Task: estimate the rev-vdW-DF2 result for adsorbed CH3NCCH2 on Si-terminated CoSi2(111) (remark: this method missed its lab check on binding energies).
Answer: Gibbs free energy change on adsorption (harmonic) at 200 °C and 10 Pa -0.91 eV, Gibbs free energy change on adsorption (harmonic) at 300 °C and 10 Pa -0.62 eV and Gibbs free energy change on adsorption (harmonic) at 400 °C and 10 Pa -0.33 eV

Task: estimate the rev-vdW-DF2 result for MoO2F2 adsorbed on the Mo(111) surface (remark: this method missed its lab check on binding energies).
Answer: Gibbs free energy change on adsorption (harmonic) at 200 °C and 10 Pa -4.05 eV, Gibbs free energy change on adsorption (harmonic) at 300 °C and 10 Pa -3.76 eV and Gibbs free energy change on adsorption (harmonic) at 400 °C and 10 Pa -3.47 eV

Task: estimate the r2SCAN+rVV10//rev-vdW-DF2 result for Rh(acac)3 adsorbed on Si-terminated MnP-type RhSi(011) (axes b < a < c) (acac: acetylacetonate) (remark: the same calculation in rev-vdW-DF2 missed its lab check on binding energies).
Answer: Gibbs free energy change on adsorption (harmonic) at 200 °C and 10 Pa -0.44 eV, Gibbs free energy change on adsorption (harmonic) at 300 °C and 10 Pa -0.08 eV and Gibbs free energy change on adsorption (harmonic) at 400 °C and 10 Pa 0.27 eV

Task: estimate the r2SCAN+rVV10//rev-vdW-DF2 result for CH3C(CH2)NH2 adsorbed on the Al-terminated θ-CuAl2(001) surface (remark: the same calculation in rev-vdW-DF2 missed its lab check on binding energies).
Answer: Gibbs free energy change on adsorption (harmonic) at 200 °C and 10 Pa -0.65 eV, Gibbs free energy change on adsorption (harmonic) at 300 °C and 10 Pa -0.36 eV and Gibbs free energy change on adsorption (harmonic) at 400 °C and 10 Pa -0.06 eV

Task: estimate the r2SCAN+rVV10//rev-vdW-DF2 result for adsorbed HI on the Si-terminated (011) facet of IrSi (axes chosen so that b < a < c) (remark: the same calculation in rev-vdW-DF2 missed its lab check on binding energies; some starts fell apart, so it may be short-lived).
Answer: Gibbs free energy change on adsorption (harmonic) at 200 °C and 10 Pa 0.58 eV, Gibbs free energy change on adsorption (harmonic) at 300 °C and 10 Pa 0.80 eV and Gibbs free energy change on adsorption (harmonic) at 400 °C and 10 Pa 1.01 eV

Q: What does rev-vdW-DF2 give for adsorbed C2H2 on Al-terminated Al3Ta(110) (remark: this method missed its lab check on binding energies)?
A: The Gibbs free energy change on adsorption (harmonic) at 200 °C and 10 Pa is -0.53 eV, the Gibbs free energy change on adsorption (harmonic) at 300 °C and 10 Pa is -0.27 eV and the Gibbs free energy change on adsorption (harmonic) at 400 °C and 10 Pa is -0.01 eV.

Q: What does r2SCAN+rVV10//rev-vdW-DF2 give for NO adsorbed on Ni/Si-terminated NiSi(111) (remark: the same calculation in rev-vdW-DF2 missed its lab check on binding energies)?
A: The Gibbs free energy change on adsorption (harmonic) at 200 °C and 10 Pa is -1.70 eV, the Gibbs free energy change on adsorption (harmonic) at 300 °C and 10 Pa is -1.43 eV and the Gibbs free energy change on adsorption (harmonic) at 400 °C and 10 Pa is -1.17 eV.

Q: What does r2SCAN+rVV10//rev-vdW-DF2 give for CpH adsorbed on Si-terminated NiSi2(111) (remark: the same calculation in rev-vdW-DF2 missed its lab check on binding energies)?
A: The Gibbs free energy change on adsorption (harmonic) at 200 °C and 10 Pa is -0.24 eV, the Gibbs free energy change on adsorption (harmonic) at 300 °C and 10 Pa is 0.05 eV and the Gibbs free energy change on adsorption (harmonic) at 400 °C and 10 Pa is 0.33 eV.